DFT results

the aqueous cleavage of the Si-N bond of Si(NH2)2-NH in the ring Si(NH2)2NH(SiH2NH)2 (a cluster model of silicon nitride) by OH⁻ (3 further explicit waters, etchant at 1 mol/L, associative path) was studied in LC-ωPBE-D3(BJ)/SMD//B3LYP-D4 (remark: this method missed its lab check; in ωB97M-V/SMD it lies below a neighboring minimum, so is no barrier from that side), where its ΔG‡ for H transfer via TS3 measured from the separated reactants at 25 °C equals 60.9 kJ/mol.

Interstitial C in 1T-hafnium disulfide (#164) was studied in DD-RSH-CAM (remark: a lower state may be missing; a charge may not be stable; this method missed its lab check), where its (-/0) defect level above the top of the valence band equals 1.05 eV, its (-/0) defect level below the bottom of the conduction band equals 0.99 eV, its (2-/-) defect level above the top of the valence band equals 1.23 eV and its (2-/-) defect level below the bottom of the conduction band equals 0.82 eV.

the dissociation of adsorbed C2H6 into 2 adsorbed CH3 on Si-terminated PtSi(011) (lattice parameters b < a < c) was studied in RPBE//rev-vdW-DF2, where its saddle-point energy with respect to the gaseous reactant equals 2.01 eV.

Within HSE06 on r²SCAN geometries, an O atom (bonded to 1 In, 1 Ga and 1 Zn at 1.83 to 2.13 Å) in low-density amorphous InGaZnO4 (5.24 g/cm³) (undefected host, quenched structure no. 6) (remark: such values missed their lab check; a learned potential made the glass) is found to have a C_Q(¹⁷O) of 5.28 MHz.